Computed values

r2SCAN+U gives O3-NaCoO2 an ω_max of 680 cm⁻¹, a highest long-wavelength LO phonon frequency ωLO of 680 cm⁻¹, an average phonon wavenumber of 404 cm⁻¹, a Debye temperature ΘD based on the mean phonon frequency ⟨ω⟩ of 775 K, a largest phonon band gap of 32 cm⁻¹ and a ZPVE of 75.1 meV per atom.
r²SCAN predicts that CuScS2 (space group C2/m, #12) has an ω_max of 389 cm⁻¹, a highest long-wavelength LO phonon frequency ωLO of 376 cm⁻¹, an average phonon wavenumber of 209 cm⁻¹, a Debye temperature ΘD based on the mean phonon frequency ⟨ω⟩ of 402 K, a largest phonon band gap of 0 cm⁻¹ and a ZPVE of 39.0 meV per atom.
r²SCAN predicts that delta-NbNi3 has an ω_max of 279 cm⁻¹, an average phonon wavenumber of 194 cm⁻¹, a Debye temperature ΘD based on the mean phonon frequency ⟨ω⟩ of 372 K, a largest phonon band gap of 0 cm⁻¹, a ZPVE of 36.1 meV per atom and a cV(298 K) of 0.344 kJ/(kg K).
r2SCAN+rVV10 gives HgCdTe2 (space group Pnma, #62) an ω_max of 182 cm⁻¹, an average phonon wavenumber of 87 cm⁻¹, a Debye temperature ΘD based on the mean phonon frequency ⟨ω⟩ of 168 K, a largest phonon band gap of 16 cm⁻¹, a ZPVE of 16.3 meV per atom and a cV(298 K) of 0.172 kJ/(kg K).
r²SCAN predicts that SrLa2RhO6 (space group P21/c, #14) (remark: has imaginary modes; may be too low, without LO-TO splitting) has an ω_max of 628 cm⁻¹.
r²SCAN predicts that SrCuScSe2S (space group Cmcm) has an ω_max of 309 cm⁻¹, a highest long-wavelength LO phonon frequency ωLO of 309 cm⁻¹, an average phonon wavenumber of 157 cm⁻¹, a Debye temperature ΘD based on the mean phonon frequency ⟨ω⟩ of 302 K, a largest phonon band gap of 0 cm⁻¹ and a ZPVE of 29.3 meV per atom.
r²SCAN predicts that Mg2ZnTeO6 (space group R3) has an ω_max of 749 cm⁻¹, a highest long-wavelength LO phonon frequency ωLO of 749 cm⁻¹, an average phonon wavenumber of 391 cm⁻¹, a Debye temperature ΘD based on the mean phonon frequency ⟨ω⟩ of 749 K, a largest phonon band gap of 24 cm⁻¹ and a ZPVE of 72.7 meV per atom.
r²SCAN predicts that CuMg2(AsO4)2 (space group P-1, #2) has an ω_max of 941 cm⁻¹, a highest long-wavelength LO phonon frequency ωLO of 936 cm⁻¹, an average phonon wavenumber of 413 cm⁻¹, a Debye temperature ΘD based on the mean phonon frequency ⟨ω⟩ of 792 K, a largest phonon band gap of 164 cm⁻¹ and a ZPVE of 76.8 meV per atom.
r2SCAN+U predicts that CrMoO3 (space group R-3, #148) has an ω_max of 692 cm⁻¹, a highest long-wavelength LO phonon frequency ωLO of 681 cm⁻¹, an average phonon wavenumber of 394 cm⁻¹, a Debye temperature ΘD based on the mean phonon frequency ⟨ω⟩ of 756 K, a largest phonon band gap of 49 cm⁻¹ and a ZPVE of 73.3 meV per atom.
r²SCAN predicts that CuCdVO4 (space group Cmcm) has an ω_max of 871 cm⁻¹, a highest long-wavelength LO phonon frequency ωLO of 870 cm⁻¹, an average phonon wavenumber of 326 cm⁻¹, a Debye temperature ΘD based on the mean phonon frequency ⟨ω⟩ of 626 K, a largest phonon band gap of 192 cm⁻¹ and a ZPVE of 60.7 meV per atom.
r²SCAN predicts that RbBi(SCN)4 (space group P21212, #18) has an ω_max of 2107 cm⁻¹, a highest long-wavelength LO phonon frequency ωLO of 2107 cm⁻¹, an average phonon wavenumber of 448 cm⁻¹, a Debye temperature ΘD based on the mean phonon frequency ⟨ω⟩ of 859 K, a largest phonon band gap of 1146 cm⁻¹ and a ZPVE of 83.3 meV per atom.
r²SCAN gives sillenite-type Bi12SiO20 an ω_max of 882 cm⁻¹, a highest long-wavelength LO phonon frequency ωLO of 882 cm⁻¹, an average phonon wavenumber of 290 cm⁻¹, a Debye temperature ΘD based on the mean phonon frequency ⟨ω⟩ of 557 K, a largest phonon band gap of 207 cm⁻¹ and a ZPVE of 54.0 meV per atom.
r²SCAN predicts that double perovskite Sr2NdBiO6 has an ω_max of 644 cm⁻¹, an average phonon wavenumber of 272 cm⁻¹, a Debye temperature ΘD based on the mean phonon frequency ⟨ω⟩ of 522 K, a largest phonon band gap of 72 cm⁻¹, a ZPVE of 50.6 meV per atom and a cV(298 K) of 0.337 kJ/(kg K).
r2SCAN+rVV10 gives MgHgSe2 (space group R3m, #160) an ω_max of 310 cm⁻¹, a highest long-wavelength LO phonon frequency ωLO of 310 cm⁻¹, an average phonon wavenumber of 146 cm⁻¹, a Debye temperature ΘD based on the mean phonon frequency ⟨ω⟩ of 280 K, a largest phonon band gap of 82 cm⁻¹ and a ZPVE of 27.1 meV per atom.
r2SCAN+U predicts that MnFe3O5 (space group Cmcm, #63) has an ω_max of 635 cm⁻¹, an average phonon wavenumber of 320 cm⁻¹, a Debye temperature ΘD based on the mean phonon frequency ⟨ω⟩ of 615 K, a largest phonon band gap of 0 cm⁻¹, a ZPVE of 59.6 meV per atom and a cV(298 K) of 0.598 kJ/(kg K).
r²SCAN gives Sc3BO6 (space group Cmc21, #36) an ω_max of 982 cm⁻¹, a highest long-wavelength LO phonon frequency ωLO of 982 cm⁻¹, an average phonon wavenumber of 452 cm⁻¹, a Debye temperature ΘD based on the mean phonon frequency ⟨ω⟩ of 867 K, a largest phonon band gap of 49 cm⁻¹ and a ZPVE of 84.1 meV per atom.